Calculated properties

a single H2O molecule on free-standing monolayer hexagonal BN with a four-atom nanopore centred on a missing N, rimmed by 6 atoms each with one H was studied in r²SCAN+rVV10, where its ΔZPE at the permeation transition state relative to the gas phase equals 0.117 eV.
a single H2 molecule on an intact free-standing monolayer of trigonal-prismatic (1H) WS2 was studied in r²SCAN+rVV10 (remark: the gas bonds to the opening on its way, and may stay there; the molecule splits and forms again on the way), where its ΔZPE at the permeation transition state relative to the gas phase equals 0.120 eV.